DFT results

When lithiotantite (Ta<sub>3</sub>LiO<sub>8</sub>) is calculated with DD-r²SCANH with spin-orbit coupling, the excess of the least direct gap over the band gap by DD-r2SCANH is 0.07 eV.
When Fe(NO3)F (Pna21) is calculated with r²SCAN+U+rVV10, the magnetic moment is 0.00 μB per atom.